| Compound | System | Theory | Remark | Result |
|---|---|---|---|---|
| rhodium thermal ALD on Rh(211), metal precursor [RhCl(PF3)2]2, co-reactant O3 | doses: 10 Pa for 2 s then 100 Pa for 10 s, with 5 s purges | a mean-field microkinetic model on r2SCAN+rVV10//rev-vdW-DF2 (worse than guessing on published processes) | this model missed its lab check; every site acts as a step edge in the model; saturation is unsure, as dense layers rebuild the surface; the slab's lower magnetic state isn't used; no growth of Rh, with solid Rh2O3 favoured; that may be false, as this functional puts deposition too far uphill | net GPC (Rh, 400 °C) 0.00 atoms/nm² |
| ABC-type thermal ALD process (A = RhH(PF<sub>3</sub>)<sub>4</sub>, B = SiH<sub>4</sub>, C = H<sub>2</sub>) for RhSi on Si-terminated RhSi(011) in the MnP structure (lattice constants b < a < c) | doses: 10 Pa for 2 s then 100 Pa for 10 s then 100 Pa for 10 s, with 5 s purges | a mean-field microkinetic model on rev-vdW-DF2 (worse than guessing on published processes) | this model missed its lab check; growth from the precursor alone may be false; some by-products' volatility is assumed; no growth of RhSi, with solid SiP favoured; that may be false, as this functional puts deposition too far uphill | net GPC (Rh, 100 °C) 0.00 atoms/nm²; net GPC (Si, 100 °C) 0.00 atoms/nm²; net GPC (Rh, 400 °C) 0.11 atoms/nm²; net GPC (Si, 400 °C) 0.15 atoms/nm² |